Computed values

Calculations on the cleavage of the B–O bond of [BF3-OSiH3]⁻ (a cluster model for borosilicate glass) by OH⁻ in water (3 additional explicit water molecules, 1 M etchant, direct pathway without adduct formation) with LC-ωPBE-D3(BJ)/SMD//B3LYP-D4 (remark: this method missed its lab check; continuum solvation is poor at so high a charge) yield a reactant-complex free energy at 25 °C, referenced to the free reactants of 39.5 kJ/mol, a TS Gibbs energy relative to the separated reactants at 25 °C (B-O formation, B-O rupture, H transfer) of 210.3 kJ/mol and a relative Gibbs energy of the post-reaction complex (25 °C, separated reactants as zero) of 10.6 kJ/mol.
With PBE0-D3(BJ)/SMD//B3LYP-D4, we obtain for the aqueous cleavage of the Si-Si bond of SiH2F-SiH3 (a cluster model of silicon) by acid hydrolysis with H3O⁺ (3 further explicit waters, etchant at 1 mol/L, associative path) (remark: this method missed its lab check; probably too high, as the hydronium must stay beside the bond) a reactant-complex free energy at 25 °C, referenced to the free reactants of 33.8 kJ/mol, a Gibbs free energy of the intermediate (adduct) relative to the separated reactants at 25 °C of 50.9 kJ/mol, a ΔG‡ of TS2 for Si–Si scission with 2 H transfers at 25 °C, measured from the separated reactants of 149.4 kJ/mol and a relative Gibbs energy of the post-reaction complex (25 °C, separated reactants as zero) of -47.5 kJ/mol.
Calculations on acidic Ga–O hydrolysis (cluster: Ga(OH)2(H2O)-OGa(OH)2(H2O), model for: Ga2O3, etchant: aq. H3O⁺) (3 extra explicit H2O, [etchant] = 1 M, hydrolysis pathway) with ωB97M-V/C-PCM//B3LYP-D4 (remark: this method missed its lab check; includes the metal's uptake of water; the metal may hold too few waters; forms with a further bridge, which can be much lower, were left out) yield a reactant-complex free energy at 25 °C, referenced to the free reactants of -36.0 kJ/mol, a free energy change from the separate reactants to the Ga-O bond-breaking transition state at 25 °C of 16.6 kJ/mol and a relative Gibbs energy of the post-reaction complex (25 °C, separated reactants as zero) of -14.4 kJ/mol.
With ωB97M-V/SMD//B3LYP-D4, we obtain for the aqueous-phase oxidation of AlCl2(H2O)-NH2 (a model cluster for AlN) with H2O2 at the Al-N bond (3 extra explicit H2O, [etchant] = 1 M, multistep oxidation pathway) (remark: this method missed its lab check; includes the metal's uptake of water; the metal may hold too few waters) a reactant-complex free energy at 25 °C, referenced to the free reactants of -5.3 kJ/mol, a relative Gibbs energy of TS1 (Al-O bond forming and H transfer, 25 °C, separated reactants taken as zero) of 50.8 kJ/mol, a free energy at 25 °C of the intermediate with the bond unbroken and a new non-aqua ligand on the metal centre, relative to the isolated reactants of -1.1 kJ/mol and a relative Gibbs energy of the post-reaction complex (25 °C, separated reactants as zero) of -96.8 kJ/mol.